Computed values

crystal & symmetry & system & theory & remark & result \\
\hline
Zn$_3$Al$_2$Sn$_3$N$_8$ & No. 81 & neutral Al self-interstitial (Al$_\text{i}$), supercell of 32 atoms & DFT (r2SCAN) & - & maximum host-atom displacement 0.562 Å \\
FeCoAl$_2$ & No. 225 & (110)-oriented surface, 6.0 Å thick film & SevenNet-0 (machine-learned potential) & - & surface energy per unit area 2.0 J/m2 \\
AlP (aluminum phosphide) & No. 136 & (001)-oriented surface, 11.7 Å thick film & DFT (PBEsol) & - & CBM depth below vacuum 3.9 eV \\
Ti$_3$Pd & No. 223 & Pd-site Pt (Pt$_\text{Pd}$), 1 out of 8 & r2SCAN+SOC & - & density of states within about 0.4 eV of the Fermi energy 1.236 states/eV per atom \\
NaSrGaF$_6$ & No. 149 & - & DFT (PBEsol) & - & isotropic shear modulus μ (Hill approximation) 25.21 GPa; Hill-averaged Young's modulus 65.98 GPa; elastic tensor component C$_{11}$ 91.79 GPa; elastic tensor component C$_{12}$ 46.25 GPa \\
Ti$_6$PtNiSi$_8$ & No. 6 & neutral Ti-site vacancy (V$_\text{Ti}$) (site 6 of 6), 32 atoms per supercell, pure elements as reference & optB86b-vdW & doubtful: it includes the strain energy of another functional's geometry & formation enthalpy 2.0 eV \\
TiV$_3$C$_2$Ge$_2$ & No. 156 & neutral vanadium-site vacancy (v$_\text{V}$) (site 3 of 3), 32 atoms per supercell, pure elements as reference & DFT (PBEsol) & - & formation enthalpy 3.5 eV \\
Ga$_2$I$_3$ & No. 14 & (100)-oriented surface, 12.8 Å thick film & BEEF-vdW & - & theoretical lowest direct band-gap energy E$_{dir}$ 2.157 eV \\
Tl$_2$ReBr$_6$ & No. 12 & freestanding sheet, 2 monolayers & rVV10 & not the ground state & energy of cleavage 0.3 J/m2 \\
Bi$_3$SbSe$_3$Te$_3$ & No. 8 & Bi-site Hf (Hf$_\text{Bi}$) (site 2 of 3), 1 out of 9 & r2SCAN+rVV10 & - & substitution energy E$_{sub}$ -1.9 eV \\
IrCo & No. 187 & - & hybrid DFT (HSE06) & - & density of states within about 0.2 eV of the Fermi energy 0.491 states/eV per atom; DOS spin polarization near E$_F$ -44.65 %; largest single-site spin moment (m$_{max}$) 2.282 μ_B \\
BaAs$_2$P & No. 12 & (001)-oriented surface, 9.0 Å thick film & PET-OMat-S (machine-learned potential) & - & surface energy per unit area 0.4 J/m2 \\